Computed values

Crystal, Symmetry, Case, Theory, Remark, Energy of substitution [eV]
IrPdNi2Si2, P4mm, "Bi substituting for Si (next to 1 Ir, 4 Ni and 4 Pd), 1 in 8", DFT-HSE06, doubtful: it includes the strain energy of another functional's geometry, 2.84
monoclinic FeRbSe2, C2/c, "As-on-Se substitution, substituted fraction x = 1/16", PET-OMat-S (machine-learned potential), -, 1.02